DFT (r2SCAN) predicts that CoFeB (space group Ima2) has a highest magnetic moment on any atom of 2.51 μ_B, a magnetisation μ0M of 1.63 T, a modulus of the electron spin polarization P(EF) of 60 % and an E(lowest non-FM order) − E(FM) of 141 meV per magnetic atom.